DFT results

| Formula | Symmetry | Case | Theory | Remark | Result |
|---|---|---|---|---|---|
| surface dissociation step ScBr₃* + * → ScBr₂* + Br* on Al/Sc-terminated Al₃Sc(111) | - | - | harmonic transition-state theory on r2SCAN+rVV10//rev-vdW-DF2 | the same calculation in rev-vdW-DF2 missed its lab check on barriers | log10 of the forward rate constant in s⁻¹ (200 °C) 3.3; log10 of the forward rate constant in s⁻¹ (300 °C) 4.9; log10 of the forward rate constant in s⁻¹ (400 °C) 6.0; log10 of the backward rate constant in s⁻¹ (300 °C, per site at unit coverages) 10.6; log10 of the reaction probability per collision from the gas (300 °C) 0.0 |
| gas-phase dissociative ionization e⁻ + Hguan → (CH3)2NC(NH)NCH(CH3)2⁺ (rearranged) + iPr + 2 e⁻ | - | parent molecule: N,N'-diisopropyl-N'',N''-dimethylguanidine | B2GP-PLYP-D3(BJ)//ωB97X-D3(BJ) | this method's mean absolute error is over its lab check's limit | thermochemical threshold energy at 0 K 8.68 eV |
| cleavage of the Si–O bond by NH₃ in water for the Si(OSiH₃)(OH)₂-OSiH₃ cluster model of SiO₂ | - | 3 further explicit waters, etchant at 1 mol/L, associative path | ωB97M-V/C-PCM//B3LYP-D4 | this method missed its lab check | Gibbs energy of the reactant complex relative to the separated reactants (25 °C) 21.4 kJ/mol; Gibbs energy of the first transition state relative to the separated reactants (Si-N forms, 25 °C) 56.6 kJ/mol; Gibbs energy of the first intermediate relative to the separated reactants (adduct, 25 °C) 46.7 kJ/mol; Gibbs energy of the second transition state relative to the separated reactants (Si-O forms, 25 °C) 86.0 kJ/mol; Gibbs energy of the second intermediate relative to the separated reactants (adduct, 25 °C) 84.2 kJ/mol; Gibbs energy of the third transition state relative to the separated reactants (3 H transfers, 25 °C) 130.6 kJ/mol |
| a-InGaZnO₄ (cooling rate 3 K/ps) | - | Zn atom (with a share of the trapped electrons; neighbours O at 2.01, 2.01 and 2.01 Å; nearest metal In at 2.57 Å; 4.3 Å from the defect) at interstitial H (charge -1; as a hydroxyl; nearest metals Ga at 2.4 Å, In at 2.4 Å, Zn at 2.4 Å, In at 2.7 Å and Ga at 3.4 Å) | r2SCAN | not checked against measurements; a learned potential made the glass; metals trap two of the electrons, and in HSE06 such forms are almost never as stable as charge +1; includes a lasting rearrangement of the glass; without the cell's charged background, about 0.2 eV higher per unit of positive charge; with the core hole its sign may differ | initial-state Zn 1s binding-energy shift (relative to its element's mean in the defect-free film) 0.73 eV; initial-state Zn 1s binding-energy shift (relative to the same atom without the defect) 0.51 eV |
| reaction Rh(EtCp)(chd)(g) + 35/2 H2(g) → Rh(s) + 13 CH4(g) | - | chd: 1,3-cyclohexadiene | optB88-vdW//rev-vdW-DF2 | this method missed its lab check, putting depositions too far uphill | electronic reaction energy -13.72 eV; reaction free energy with each gas at 1 bar (200 °C) -8.89 eV; reaction free energy with each gas at 1 bar (300 °C) -8.41 eV; reaction free energy with each gas at 1 bar (400 °C) -7.87 eV |
| Re(0001) with 8.6 F per nm² on its terrace | - | etch step *ReF5 + *F → ReF6(g) (the Re is an adatom, and takes F from the terrace), 1.05 nm² cell | r2SCAN+rVV10 | - | zero-point correction to the activation barrier 0.00 eV |
| polar orthorhombic ZrO₂ (space group 29) with cation-site Gd at 12.5% and compensating O vacancies on 3.12% of the O sublattice | - | (111) film at +2% biaxial strain, one quasi-random Zr28Gd4O62 cell | r2SCAN+rVV10 | not checked against measurements; the polar phase is strongly distorted; a more distorted form of the stress-free polar phase is lower | mean optical permittivity 4.87 |
| N_O in amorphous Ga-Zn oxide (Ga:Zn = 1:5) | - | - | r2SCAN | a learned potential made the glass; not checked against measurements, and a related check on crystals missed; a single hole may be bound too weakly | standard deviation over sites of the transition level (+1/0) 0.50 eV; standard deviation over sites of the transition level (0/-1) 0.28 eV; standard deviation over sites of the transition level above valence band (+1/0) 0.52 eV; standard deviation over sites of the transition level above valence band (0/-1) 0.29 eV |
| rhombohedral BaO₃Ti | R3m | point defect Ga_Ba | HSE06 | this method missed its lab check | highest stable charge 1 e; lowest stable charge -1 e |
| H interstitial in amorphous In-Ga-Zn-O (In:Ga:Zn = 3:1:2) | - | mean over sites | r2SCAN | a learned potential made the glass; not checked against measurements; some of its traps are shallow in r2SCAN, and may ionise in a larger cell | energy as a hydroxyl beside two trapped electrons less that as a hydride (charge -1) -0.24 eV |
| cleavage of the Si–N bond by H₃PO₄ in water for the Si(CH₃)(NH₂)₂-NHSiH₃ cluster model of SiCN | - | 3 further explicit waters, etchant at 1 mol/L, an alternative to the lowest path found, associative path | LC-ωPBE-D3(BJ)/SMD//B3LYP-D4 | this method missed its lab check; ωB97M-V's Si-N barriers are far below those from measured etch rates | Gibbs energy barrier at 25 °C (largest rise from the reactants or any minimum reached first) 66.0 kJ/mol |
| 4H-CSi | - | point defect Ca_Si, 4H polytype, quasi-cubic (k) Si site, charge +1, 3 unpaired electrons | PBEsol | its small supercell probably lowers the symmetry; from a small supercell, whose images affect the defect strongly | distance from Ca to C (the 3 nearest C) 2.24 Å; stretching force constant between Ca and C (the 3 nearest C) 7.4 eV/Å²; distance from Ca to C (the 4th nearest C) 2.30 Å; stretching force constant between Ca and C (the 4th nearest C) 5.6 eV/Å² |